Calculated properties

We ran DFT-r2SCAN on interstitial Zn in HfTiN2 in R-3m and found that its Zn binding energy (one added atom) is -7.71 eV, its insertion voltage for a single Zn atom is -3.86 V, its ΔV_rel(Zn_i) is 19.6 Å³ and its change in the cell's net magnetic moment due to a single zinc interstitial is 0.00 μB.